{"formula": "GeSi5N8", "sg": "R-3m", "case": "neutral Si vacancy (4-fold site), 28-atom cell", "xc": "optB86b-vdW", "total spin magnetic moment of the cell [Bohr magnetons]": 0.002, "largest on-site spin moment [Bohr magnetons]": 0.001}